Within HSE06, interstitial Ag in GaN (charge +2, spin 1/2, about Cs symmetry, nucleus: Ag with 5 N at 2.07 to 2.45 Å and 5 Ga at 2.35 to 2.57 Å, part of the defect, 2.07 Å from the atom with the most spin) (remark: transition-metal guests' couplings missed their lab check; the orbital term is left out, and may be large) is found to have a weakest principal component of the silver-107 hyperfine interaction of -9.12 MHz, an intermediate-magnitude principal value of the ¹⁰⁷Ag hyperfine tensor of -10.4 MHz, a ¹⁰⁷Ag HFC tensor eigenvalue with the largest absolute value of -58.4 MHz and an A$_{iso}$,cp(¹⁰⁷Ag) of 3.46 MHz.
Within ωB97X-D3(BJ), the gas-phase silylation MoCp2Cl2 + SiH4 → Mo(SiH3)Cp2Cl + HCl is found to have an internuclear separation of the reacting Mo–Cl bond in the first reactant of 2.44 angstrom, a Mayer bond order in reactant 1 of the Mo–Cl bond involved in the reaction of 0.91, a Hirshfeld atomic charge on molybdenum in reactant 1 of 0.50 e, a R_H–Si (reacting bond in reactant 2) of 1.48 angstrom and a Mayer bond index for the H-Si bond that reacts in the second reactant of 0.96.
a bilayer of H-MoSTe (S-Mo-Te from the bottom) in AbA BcB stacking (stacking written from the bottom layer up, anion sites capitalized) was studied in HSE06 on r2SCAN+rVV10 geometries (remark: not checked against measurements; rough, as the gap is nearly or fully closed), where its valence band maximum at the Γ point with respect to the top-surface vacuum level equals -3.383 eV, its layer 1 contribution to the VBM (layers counted from the bottom) equals 98 %, its layer 2 contribution to the VBM (layers counted from the bottom) equals 2 %, its conduction band edge at K with respect to the vacuum level above the slab equals -3.235 eV, its CBM weight on layer 1 from the bottom equals 0.00 % and its CBM weight on layer 2 from the bottom equals 100 %.
An O atom (neighbours Ga at 1.81 Å (which has 4 O), Zn at 1.88 Å (4 O), In at 2.10 Å (5 O); 3.72 Å from the defect) at an O vacancy with one H 3.6 Å away (charge -1; as H on metal; the missing O was bonded to 2 In and 1 Zn; the metals nearest to the vacant site are Zn at 1.4 Å, Ga at 1.5 Å, In at 2.4 Å, Zn at 2.9 Å and Zn at 3.5 Å) in amorphous InGaZnO4 (cooled at 3 K/ps) was studied in HSE06 ΔSCF on r2SCAN geometries (remark: not checked against measurements; a learned potential made the glass; metals trap two of the electrons, and in HSE06 such forms are almost never as stable as charge +1; without the cell's charged background, about 0.2 eV higher per unit of positive charge), where its core-electron binding energy shift ΔCEBE of O 1s from the O mean in the defect-free film equals -0.59 eV.
CFO on Ru(0001) with 9.8 preadsorbed O atoms per nm² (periodic surface cell of 1.02 square nanometres) was studied in r2SCAN+rVV10//rev-vdW-DF2 (remark: the same calculation in rev-vdW-DF2 missed its lab check on clean surfaces; an adsorbed state may be short-lived), where its adsorption energy penalty vs. the clean surface (positive = weaker binding) equals 0.55 eV.
Within r²SCAN, migration of the Cl interstitial in Ti$_2$AlC in P6$_3$/mmc, hexagonal (rate-limiting saddle for three-dimensional diffusion, Cl bonded to 3 Ti and 3 Al, with host C atoms pushed off their ideal sites) is found to have a QTAIM atomic charge q(Cl) of -1.29 e and a QTAIM atomic basin volume of Cl of 18.7 Å3.
An O atom (in C3H9OSi; bonded to C and Si; accepting an H bond from O) of the adsorbed product of the step O-H* + SiHMe(OEt)2 → O-SiHMe(OEt)* + EtOH on amorphous SiO$_2$ surface at a coverage of 4.1 OH per nm² (at a coverage of 0.69/nm²) was studied in HSE06 ΔSCF on r2SCAN+rVV10 geometries (remark: its lab check passed, but had no case like this; one small patch, and a learned potential made the glass; the surface is metastable, as it has a lower form; the product may have lower forms), where its binding energy E$_b$ of the oxygen 1s level with respect to the vacuum level of the surface without adsorbates (calibrated to one measured line) equals 538.08 eV and its O 1s binding energy shift relative to the substrate peak equals -0.09 eV.
A Ca–Zn defect pair (Ca$_{Ga}$–Zn$_{Ga}$) in beta-Ga$_2$O$_3$ (q = -1, S = 1/2, 4-fold and 6-fold coordinated Ga sites with mean O–Ga distances of 1.84 and 2.00 Å, approximate C1 symmetry) was studied in DD-PBE0 on HSE06 geometries, where its total calcium spin population equals 0.00 electrons, its total gallium spin population equals -0.01 electrons, its total oxygen spin population equals 1.01 electrons and its total zinc spin population equals 0.01 electrons.
Within r²SCAN, a Zn atom (bonded to 6 O; to 5 O without the defect; 3.63 Å from the defect) at an O vacancy with one H 3.4 Å away (charge -1; as H on metal; the missing O was bonded to 3 In and 1 Zn; the metals nearest to the vacant site are Zn at 1.6 Å, In at 1.9 Å, In at 1.9 Å, In at 2.8 Å and In at 3.4 Å) in amorphous indium zinc oxide with an atomic In:Zn ratio of 1:1 (remark: such values missed their lab check; a learned potential made the glass; it may ionize in a larger cell; metals trap two of the electrons, and in HSE06 such forms are almost never as stable as charge +1) is found to have a ⁶⁷Zn NQCC (C_Q) of 23.7 MHz and an asymmetry η$_Q$ of the quadrupole coupling tensor of 0.61.
Within r2SCAN with half a core hole, an O atom (of a hydroxyl; neighbours Ga at 1.83 Å (which has 4 O), Zn at 1.92 Å (4 O); H at 0.981 Å; 0.98 Å from the defect) at interstitial H (charge +1; as a hydroxyl; nearest metals Ga at 2.4 Å, Zn at 2.6 Å, Ga at 2.7 Å, Ga at 2.9 Å and Zn at 3.0 Å) in amorphous 1:3:2 indium-gallium-zinc oxide (remark: such values missed their lab check; a learned potential made the glass) is found to have an O K-edge absorption onset shift relative to the same atom without the defect of 2.24 eV and an O K-edge NEXAFS centroid shift referenced to the same atom without the defect of 1.53 eV.
An O atom (bonded to 4 In; to 3 In without the defect; 3.93 Å from the defect) at an O vacancy (charge +2; the missing O was bonded to 3 In; nearest metals In at 2.3 Å, In at 2.4 Å, In at 2.8 Å, In at 3.6 Å and In at 3.6 Å) in amorphous 4:1:1 indium-gallium-zinc oxide was studied in r²SCAN (remark: such values missed their lab check; a learned potential made the glass; includes a lasting rearrangement of the glass), where its ¹⁷O NMR quadrupolar coupling parameter C_Q equals -1.33 MHz and its asymmetry η$_Q$ of the quadrupole coupling tensor equals 0.70.
Within RPBE, interstitial Re in Al6Re in Cmcm (remark: not checked against measurements) is found to have an effective formation energy at 300 °C and exact stoichiometry of 2.67 eV.